r2SCAN run on I2LaO2Y in No. 51 finished: electronic permittivity by r2SCAN = 4.72
PBE run on Ti3Co intermetallic in No. 223 finished: formation energy = -0.14 eV per atom
r2SCAN run on lanthanum platinum phosphide LaPtP in No. 194, spin-restricted finished: density = 9.52 g/cm³, cohesive energy = 5.88 eV/atom, states at Fermi level = 0.295 per eV per atom
HSE06 run on F6RbSb in No. 225 finished: theoretical band gap = 8.10 eV